In2Al2PAs3 (R3m), shear strain of +3.38% between the [1-100] and [11-20] directions by LDA -> computed band gap E_g 0.65 eV
La6IrO12 (R-3) by r2SCAN+D3(BJ)-ATM -> volume per atom 15.9 Å^3/atom
HfZr2TiN4 (P-6m2) by HSEsol -> volume per atom 11.0 Å^3/atom
Sc2NiAs (Amm2), -3% biaxial strain in the (001) plane by HSE06 (remark: without LO-TO splitting) -> highest optical phonon frequency at Γ 291 cm-1